Ni3Co3Fe2 (space group P4mm, #99), substitutional Zn impurity at the Ni site (next to 4 Co, 4 Fe and 4 Ni), dopant: Zn, 16.7%; PBEsol; lattice constant a 3.529 Å; lattice constant c 6.884 Å; mean distance from the doped site to its 12 nearest neighbours 2.493 Å; change in volume per atom 1.342 %